Simulation summary

Task: estimate the PBEsol+SOC result for orthorhombic Ce2Fe3CoP4 [No. 21] (remark: doubtful: the cell and its end members may not have kept one structure).
Answer: mixing enthalpy with respect to I4/mmm CeFe2P2 and I4/mmm CeCo2P2 7.133 meV per atom